Simulation summary

Crystal  System  Method  Remark  Difference in gas-referenced transition-state energy between the covered and clean surfaces (covered − clean) [eV]
reaction Rh(C2H4)2(acac)* → Rh(C2H4)2* + acac* on Rh(111) precovered with 10.2 O per nm²  1.57 nm² cell, acac: acetylacetonate  RPBE//rev-vdW-DF2  it binds differently on the clean surface  1.46
Al(CH<sub>3</sub>)<sub>2</sub>Cl* → Al(CH<sub>3</sub>)<sub>2</sub>* + Cl* on Al/Ni-terminated NiAl(110) with 3.0 Me-amd per nm²  1.64 nm² cell, Me-amd: N,N'-dimethylacetamidinate  optB88-vdW//rev-vdW-DF2  the same calculation in rev-vdW-DF2 missed its lab check on clean surfaces' barriers; it binds differently on the clean surface; the clean surface's cell may differ in width  1.46
elementary step Si<sub>3</sub>H<sub>8</sub>* → SiH<sub>3</sub>SiHSiH<sub>3</sub>* + H* on the Cl-precovered (6.3 per nm²) Si-terminated PtSi(011) surface, axes b < a < c  slab cell with a surface area of 1.58 nm²  optB88-vdW//rev-vdW-DF2  the same calculation in rev-vdW-DF2 missed its lab check on clean surfaces' barriers; the surface itself rearranges; it binds differently on the clean surface  0.72
the reaction N2H4* → NH2NH* + H* on Ir(211) precovered with 1.6 (EtCp) per nm²  1.82 nm² cell  optB88-vdW//rev-vdW-DF2  the same calculation in rev-vdW-DF2 missed its lab check on clean surfaces' barriers; the clean surface's cell may differ in width  0.33
reaction TiI4* → TiI3* + I* on Al-terminated Al3Ti(110) precovered with 7.1 CH3 per nm²  slab cell with a surface area of 1.4 nm²  r2SCAN+rVV10//rev-vdW-DF2  the same calculation in rev-vdW-DF2 missed its lab check on clean surfaces' barriers; the layer has a lower arrangement that the search missed; the layer rearranges into a lower form than its reference; the search may have missed a lower arrangement of the layer; the layer is metastable; it binds differently on the clean surface  4.10
surface reaction NH<sub>3</sub>_ads → NH<sub>2</sub>_ads + H_ads on Mo(321) with 3.0 × 10¹⁴ cm⁻² of preadsorbed (CH<sub>3</sub>)<sub>3</sub>CN  slab cell with a surface area of 1.67 nm²  rev-vdW-DF2  this method missed its lab check on clean surfaces' barriers; the layer has a lower arrangement that the search missed; counts from the reactant's rearranged layer; the top may be too high, as its layer is in a higher form than the reactant's; the search may have missed a lower arrangement of the layer; the clean surface's cell may differ in width  0.26
the reaction RhCl(CO)2* + H* → Rh(CO)2* + HCl* on Si-terminated MnP-type RhSi(011) (axes b < a < c) precovered with 12.6 H per nm²  1.58 nm² cell  optB88-vdW//rev-vdW-DF2  the same calculation in rev-vdW-DF2 missed its lab check on clean surfaces' barriers  1.54
reaction Al(N(CH3)2)3* → Al(N(CH3)2)2* + N(CH3)2* on Al/Sc-terminated Al3Sc(111) precovered with 3.4 N(CH3)2 per nm²  slab cell with a surface area of 2.03 nm²  optB88-vdW//rev-vdW-DF2  the same calculation in rev-vdW-DF2 missed its lab check on clean surfaces' barriers; the layer rearranges into a higher form than its reference, and a lower one may exist; it binds differently on the clean surface  1.36